First-principles data

θ-Al2O3 (space group #12), missing oxygen atom, oxygen site having 3 aluminum neighbours, mean distance 1.83 Å, excess of spin-up over spin-down worth 0 μB at charge +2 and 1 μB at charge +1 / DD-r2SCAN + one-dimensional multiphonon theory with HSE06 coupling (remark: one charge is never the lowest (negative U); one vibration describes it poorly; depends on where the coupling is taken; such values missed their lab check badly, and real capture can be far faster) / electron capture cross section by direct multiphonon emission at 300 K for the defect in charge state +2: 6e-18 cm²